Compound; System; Method; Remark; Result
an extra Zn atom in silicon-rich hydrogenated amorphous silicon nitride (SiN:H) with 13% H; charge 0, mean over cells; r2SCAN meta-GGA; the glass is a bond-switching model; distortion energy of the amorphous matrix at the saddle point for migration 2.40 eV
interstitially incorporated K in amorphous Al₃O₃N; charge +1, mean over cells; r2SCAN meta-GGA; a learned potential made the glass; host strain energy at the start of the migration path 0.59 eV